Calculated properties

Q: What does vdW-DF-cx give for 2H-gallium(III) antimonide?
A: The V/N is 30 Å3/atom.

Q: What does DFT-r2SCAN give for orthorhombic CaAlMn₂Bi₄ (space group Pmm2, No. 25)?
A: The V/N is 27 Å3/atom.

Q: What does PET-MAD-S 1.6 (machine-learned potential) give for tetragonal BaIrAgIn₂ (space group I4mm, No. 107) (uniaxial [110] strain of -0.5%)?
A: The V/N is 25 Å3/atom.

Q: What does DFT-PBE give for rhombohedral ordered KCl₀.₅Br₀.₅ (space group R3̄m, No. 166) ((0001) biaxial strain, ε = +0.8%)?
A: The V/N is 35 Å3/atom.